Simulation summary

With MACE-MPA-0 (machine-learned potential), we obtain for tetragonal BaNbRhAs2 (#119) a volume of 23.4 Å³/atom.
Calculations on PtAg2Cu5 (Cm) with GGA-PBEsol yield a volume of 13.3 Å³/atom.
With MS1, we obtain for orthorhombic ZnAlGaSe2S2 (#16) a volume of 22.6 Å³/atom.
With GGA-PBEsol, we obtain for Cs2KRhF6 (Fm-3m) a volume of 18.3 Å³/atom.